Calculated properties

We ran PET-OMat-S (machine-learned potential) on triclinic Ti4CoNi3 intermetallic in No. 2 (P-1 order with 38% unlike pairs) and found that its energy relative to the Cm order with 50% unlike pairs is -3.623 meV/atom.

When orthorhombic Ag2CdGeSeTe3 in No. 40 is calculated with DFT-PBEsol, the energy relative to the Cm order with 50% unlike pairs is 5.067 meV/atom.

When triclinic Ag2CdSiSeTe3 in No. 1 (P1 order with 42% unlike pairs) is calculated with DFT-HSE06, the energy relative to the Cm order with 50% unlike pairs is 2.262 meV/atom.

We ran vdW-DF2 on monoclinic Cu2ZnSiS3Te in No. 9 (remark: doubtful: it includes the strain energy of another functional's geometry) and found that its energy relative to the Cm order with 50% unlike pairs is 21.70 meV/atom.